DFT results

Q: What does r²SCAN+rVV10 give for an Ir(111)/LaScO$_{3}$(100) (orthorhombic perovskite type) stack (remark: this method failed a lab check: a work of adhesion's change between two substrates)?
A: The work of separation (WoS) is 1.65 J/m², the adhesion work (no more than twice the surface energy of the metal) is 1.65 J/m² and the contact angle (CA) is 116 deg.

Q: What does r²SCAN+rVV10 give for chalcopyrite MgGeP$_{2}$(110) covered by cubic TiW(110) [bcc (110)] (remark: this method failed a lab check: work of separation)?
A: The work of interfacial separation is 3.12 J/m².